Simulation summary

## monoclinic NaAgGeS3 [P21, No. 4]
rSCAN results
remark: doubtful: it includes the strain energy of another functional's geometry
E_mix (ref. Ag2GeS3 and Na2GeS3, both Cmc21): 6.213 meV/atom